a film of hexagonal Zr(0001) on cubic Ca₃BiN(110) was studied in r²SCAN+rVV10 with HSE06 band edges (remark: this method failed a lab check: a barrier's change between two metals on one substrate), where its electron barrier equals 0.15 eV.

a film of hexagonal CaTa₄O₁₁(101̄2) on tetragonal Ba₂CaWO₆(112) was studied in r²SCAN+rVV10, where its work of separation equals 1.76 J/m², its shortest distance across equals 1.86 Å and its interface dipole equals 1.46 eV.

Within HSE06 + SOC, the interface of In₀.₈₁₂₅Ga₀.₁₈₇₅As₀.₆₈₇₅Sb₀.₃₁₂₅ with GaAs₁₋ₓSbₓ (x = 0.8125), coherently strained to (001)-oriented GaSb is found to have an electron barrier from the first layer into the second of 0.503 eV, a hole barrier from the first layer into the second of -0.237 eV, a calculated first layer's gap of 0.105 eV and a calculated second layer's gap of 0.371 eV.

a film of orthorhombic Sr₂In₂O₅(100) on defect chalcopyrite ZnAl₂Te₄(100) was studied in r²SCAN+rVV10, where its work of separation equals 1.54 J/m², its shortest distance across equals 1.71 Å and its interface dipole equals -0.49 eV.

the hexagonal GaS(0001)/trigonal CaZn₂As₂(0001) heterojunction was studied in r²SCAN+rVV10 with HSE06 band edges, where its valence offset (film less substrate) equals -1.85 eV and its conduction offset (film less substrate) equals -0.79 eV.

a film of tetragonal ZrO₂(001) on tetragonal Cu₂ZnSiTe₄(001) was studied in r²SCAN+rVV10, where its work of separation equals 0.51 J/m², its shortest distance across equals 1.98 Å and its interface dipole equals -0.43 eV.

Within r²SCAN+rVV10, C2/m TaAs2(20-1) on I-42d SiO2(001) (remark: this method failed a lab check: work of separation) is found to have a work of separation of 1.32 J/m².

Pm-3m TiRu(110) on P3221 SiO2(10-10) was studied in r²SCAN+rVV10 with HSE06 band edges (remark: this method failed a lab check: a barrier's change between two metals on one substrate), where its electron barrier equals 3.17 eV and its hole barrier equals 4.69 eV.